Computed values

Ba3SnS5 in #140 was studied in HSE06 hybrid DFT, where its computed band gap equals 2.71 eV.